According to HSE06, tetragonal MnCo₂PtNi₄ intermetallic [P4/mmm, tetragonal] (remark: doubtful) has an atomic volume of 12.3 Å³ per atom.

At the r²SCAN level, tetragonal VCu₈ intermetallic [I4/mmm, tetragonal] (remark: not the ground state) shows an atomic volume of 11.9 Å³ per atom.

According to r²SCAN, monoclinic magnesium aluminum phosphide (Mg₃Al₂P₄) [C2/c, monoclinic] (at 6 GPa) has an atomic volume of 18.1 Å³ per atom.

According to MACE-MPA-0 (machine-learned potential), Hf2Ta2C3 [C2/m] has an atomic volume of 13.3 Å³ per atom.

At the PBEsol level, orthorhombic Zr₆FeCd₅ intermetallic [Immm, orthorhombic] (at 6 GPa) shows an atomic volume of 19.0 Å³ per atom.

According to HISS, Sc3Ag3VSe8 [R-3m] (remark: doubtful) has an atomic volume of 22.8 Å³ per atom.

At the HSE06 level, orthorhombic lanthanum bismuth telluride (La₂BiTe) [Cmme, orthorhombic] (-0.75% (001) biaxial strain) shows an atomic volume of 34.8 Å³ per atom.

According to rVV10, C5FeS5 [C2/c] (at 2 GPa) has an atomic volume of 19.4 Å³ per atom.

At the SevenNet-0 (machine-learned potential) level, Pb4Fe3O8F [P4/mmm] (at 3 GPa) shows an atomic volume of 14.3 Å³ per atom.

At the vdW-DF-cx level, trigonal W₃S₂Se₂Te₂ [P3m1, trigonal] shows an atomic volume of 21.6 Å³ per atom.

At the PBEsol+U level, monoclinic gold bismuth oxide (AuBi₃O₆) [P2/m, monoclinic] shows an atomic volume of 15.2 Å³ per atom.

At the PET-OMat-S (machine-learned potential) level, Ru2HfVN4 [R3m] shows an atomic volume of 10.2 Å³ per atom.

At the LAK level, Pb4SnSe2Te3 [Imm2] shows an atomic volume of 36.1 Å³ per atom.

At the PBEsol level, trigonal BaMoAsO₆ [P-31c, trigonal] (remark: doubtful) shows an atomic volume of 14.4 Å³ per atom.

At the HSE06 level, rhombohedral scandium hafnium nitride (Sc₃Hf₂N₄) [R-3m, rhombohedral] shows an atomic volume of 12.9 Å³ per atom.

According to r²SCAN, cubic sodium silver aluminum fluoride (NaAg₂AlF₆) [Fm-3m, cubic] (at 3 GPa) has an atomic volume of 11.8 Å³ per atom.

According to PET-OMat-S (machine-learned potential), monoclinic La₄Fe₄AlGa intermetallic [C2, monoclinic] has an atomic volume of 21.1 Å³ per atom.

According to PBEsol, BaSrCa4P2Sb2 [I4mm] has an atomic volume of 35.3 Å³ per atom.

At the LDA level, trigonal Pb₂CdZnO₂S₂ [P3m1, trigonal] shows an atomic volume of 19.7 Å³ per atom.

At the r²SCAN level, orthorhombic ScRhSn intermetallic [Pnma, orthorhombic] shows an atomic volume of 19.4 Å³ per atom.

At the HSE06 level, monoclinic Cu₄NiSn intermetallic [C2, monoclinic] shows an atomic volume of 13.2 Å³ per atom.

According to PET-OMAD-S (machine-learned potential), BaIrO2 [Cmcm] (+2% biaxial strain in the (010) plane) has an atomic volume of 17.4 Å³ per atom.

At the HSE06+D3 level, orthorhombic C₄H₆N₂Se₂Ge [Pmmn, orthorhombic] shows an atomic volume of 15.1 Å³ per atom.

At the CHGNet 0.3.0 (machine-learned potential) level, orthorhombic Hf₄TiAl₃ intermetallic [Fmmm, orthorhombic] (+3% (001) biaxial strain) shows an atomic volume of 19.6 Å³ per atom.